With r²SCAN+D4, we obtain for NbOI2 [C2] a K_0 of 25 GPa.
Calculations on orthorhombic Ba1 Bi1 K1 O7 U1 [Imma] with HSE06 yield a ΔE vs. competing phases of -8 meV per atom.
Calculations on rhombohedral B2 Mg1 Ni1 O6 [R-3] (temperature: 300) with Boltzmann equation in r²SCAN+U yield an isotropically averaged lattice contribution to the thermal conductivity at 300 K (DFT+U, r2SCAN functional) of 25.4 W/(m K), a lattice thermal conductivity along the least conductive direction at 300 K (BTE, r2SCAN+U) of 15.20 W/(m K), a κ_lat anisotropy ratio (max/min) at 300 K from BTE calculations using r2SCAN with a Hubbard U correction of 2.01, an average phonon linewidth-to-frequency ratio at 300 K from the Boltzmann transport equation with r2SCAN+U of 0.70 % and a wave-like tunneling fraction of the lattice thermal conductivity at 300 K from the Boltzmann transport equation with r2SCAN+U of 1.16 %.
Calculations on orthorhombic Ga5 Mo4 Zn5 [Cmmm] (spin-orbit: if heavy) with r²SCAN with the coupling to phonons yield an electronic heat capacity coefficient calculated with r2SCAN, after any correction for spin-orbit interaction of 28.65 mJ/(mol K²).
With phonons at Γ and the response to a field (r²SCAN+rVV10), we obtain for orthorhombic As1 Sb1 Zn2 [P212121] (temperature: 600, bands: hse06, carriers: electrons, doping: 19) a static dielectric constant used in AMSET of 26.2 and an effective polar-optical-phonon (POP) energy of 18 meV.
With HSEsol, we obtain for tetragonal Cu2 S4 Ti1 Zn1 [P-42m] a net spin moment of 0.0 μ_B/atom.
With strained cells' stresses (r²SCAN), we obtain for stannite Cu2HgSiTe4 [I-42m] (temperature: 600, bands: hse06, carriers: electrons, doping: 19) a longitudinal modulus used as AMSET input of 86 GPa.
With r²SCANh, we obtain for triclinic Cs7 Li4 O16 Ta4 Tl1 [P1] a calculated band gap E_g of 5.0 eV.
Calculations on monoclinic Al3 Nb1 O20 Ta2 Ti4 [Cm] with r²SCAN yield a volume of 10 A^3/atom.
With r²SCAN+DMFT at 600 K with U = 5.6 eV and a fixed double counting, we obtain for tetragonal La3 Mn4 Sn4 Sr1 [P4/nmm] (u: 5.6, double counting: fixed, bands: r2scan, kelvin: 600, wavelength: 5000) an energy gap of the paramagnetic phase in the DMFT optical-response calculation of 0.0 eV, a reflectance at a wavelength of 5000 nm from dynamical mean-field theory of 72 %, an α(5000 nm) from DMFT of 15.0 per μm, a DMFT optical spectral weight below 0.5 eV relative to band theory of 51 %, a DMFT-calculated solar-weighted absorptance of the optically smooth metal of 53 % and a visible light transmittance of a 10 nm metal film (DMFT) of 32 %.
With r²SCAN+U, we obtain for monoclinic N1 O20 Sb1 W5 [C2] a volume of 13 A^3/atom.
Calculations on Li3Ti4NiPt3In3Sn [Cm] with r²SCAN+rVV10 yield a G of 68 GPa and a modulus of elasticity of 176 GPa.
Calculations on tetragonal Be15 O16 Zn1 [P-4m2] (temperature: 300) with r²SCAN yield a κ_L (avg., isotopically pure, 300 K, r2SCAN-BTE) of 124.16 W/(m K), a fractional four-phonon contribution to the inverse lifetime of heat-carrying phonons at 300 K from Boltzmann transport theory at the r2SCAN level of 4.2 % and a phonon MFP at 50% of cumulative κ_L at 300 K from the Boltzmann transport equation with r2SCAN of 66.5 nm.
With r²SCAN, we obtain for hexagonal perovskite BaLa4Ti4O15 a static dielectric constant ε_0 of 85. When it is measured, the static permittivity is 44.4 (ceramic, at 6.96 GHz, 98.4% dense, Hakki-Coleman dielectric resonator).
Calculations on monoclinic B1 H2 N1 O1 [P21/m] with HSE06+D3 yield a calculated lowest direct bandgap of 6.90 eV, a crystal density of 1.61 g cm⁻³ and a ΔE vs. competing phases of 76 meV per atom.
With r²SCAN, we obtain for chernovite-(Y) (YAsO4) a G of 60 GPa and a modulus of elasticity of 157 GPa.
With r²SCAN+rVV10, we obtain for tetragonal Cd2 Mg1 Sb2 [P42/nmc] a crystal density of 5.48 g cm⁻³, a ΔE vs. competing phases of 17 meV per atom and a cohesive energy of 2.20 eV per atom.
Calculations on orthorhombic Cr1 Mg1 S4 Sc1 [Imma] with HSE06 yield a calculated band gap E_g of 2.5 eV.
With r²SCAN+rVV10, we obtain for PdSeS [Cc] a K_0 of 63 GPa.
Calculations on a (100) slab of orthorhombic As1 Ga2 Sb1 [Pmn21] with r²SCAN yield a γ_surf of 0.5 J/m2.
Calculations on orthorhombic P4 Pd3 S2 [Pbca] (temperature: 300) with Boltzmann equation in r²SCAN+rVV10 yield a directionally averaged lattice thermal conductivity κ_L at 300 K from the r2SCAN phonon BTE of 21.09 W/(m K), a minimum over directions of the lattice thermal conductivity (LTC) at 300 K using r²SCAN with a dispersion correction of 3.94 W/(m K), a κ_ph anisotropy ratio (max/min, 300 K, r2SCAN-BTE) of 7.71, a mean relative phonon linewidth at 300 K (dispersion-corrected r2SCAN) of 0.5 % and a fraction of the phonon thermal conductivity carried by interband tunneling at 300 K (r2SCAN BTE) of 0.52 %.
With HSE06, we obtain for GdAlWO6 [Pna21] a calculated lowest direct bandgap of 4.91 eV.
Calculations on cubic H1 Ir3 Ta1 [Pm-3m] with SCAN yield a formation energy per atom of -0.4 eV per atom.
With r²SCAN, we obtain for WNiB [P-62m] a G of 177 GPa and a modulus of elasticity of 450 GPa.
Calculations on tetragonal Cu3 K2 Se3 [P4/nmm] with r²SCAN+rVV10 yield a G of 17 GPa and a modulus of elasticity of 44 GPa.
Calculations on B20 OsSi with r²SCAN, Reuss's bound at 300 K yield a Reuss bulk modulus K_R at 300 K (r2SCAN) of 219.2 GPa.
Calculations on Pd3TeSe3 [R3m] (spin-orbit: if heavy) with the Boltzmann equation for a metal (on r²SCAN's electron-phonon coupling, with PBEsol's spin-orbit correction) yield a phonon contribution to the electrical resistivity at 300 K at the r2SCAN level, with any spin-orbit coupling (SOC) correction included of 23.74 μΩ·cm, a ρ_ph(300 K) along the best-conducting direction (r2SCAN, SOC-corrected where applicable) of 18.74 μΩ·cm, a ratio of worst-direction to best-direction resistivity in r2SCAN, after any SOC correction of 2.71, an electronic mean free path ℓ at T = 300 K from r²SCAN, with any spin–orbit coupling correction included of 7.5 nm, an electron transport relaxation time τ_tr at 300 K (Drude model, r2SCAN, incl. any SOC correction) of 10.8 fs and an electrical resistivity of a square nanowire 8 nm wide at 300 K (r2SCAN, with any SOC correction) of 33.6 μΩ·cm.
Calculations on monoclinic Cs1 Ir4 O24 Rb3 Ta4 [C2] with HSE06 yield a calculated band gap E_g of 1.7 eV.
Calculations on monoclinic Cs2 Ge1 Hg1 Te6 Zn2 [C2/c] with r²SCAN yield a K_0 of 21 GPa.
With r²SCAN, we obtain for LuB3O6 [R3c] a crystal density of 4.60 g cm⁻³, a ΔE vs. competing phases of 80 meV per atom and a cohesive energy of 6.83 eV per atom.
With r²SCAN, we obtain for orthorhombic CdP2 (carriers: holes, per-atom: 0.1) a r2SCAN logarithmically averaged phonon energy ħω_log at a doping of 0.1 holes per atom of 14.5 meV.
Calculations on trigonal Hf1 O8 W3 [P3m1] with r²SCAN+U yield a crystal density of 10.25 g cm⁻³.